Computed values

ScAlSi<sub>2</sub>O<sub>7</sub> [C2], on the lattice of LuAlSi2O7 by HSE06+BSE -> lowest direct exciton binding energy 1.245 eV, photon energy of the first optically allowed exciton resonance 5.112 eV, n(589 nm) with excitonic effects 1.854